Simulation summary

nitrogen substituting for oxygen in amorphous InGaZnO4 with a low density of 5.24 g/cm³, O site, d(Zn–O) = 1.86, 1.89 Å and d(In–O) = 2.05 Å in the defect-free cell by r²SCAN (remark: a learned potential made the glass; not checked against measurements, and a related check on crystals missed; a single hole may be bound too weakly; one site in one model) -> charge-state transition level (+1/0) under the CBM 1.33 eV, charge-state transition level (0/-1) under the CBM 0.53 eV, charge-state transition level (+1/0) referenced to the VBM 0.13 eV, charge-state transition level (0/-1) referenced to the VBM 0.93 eV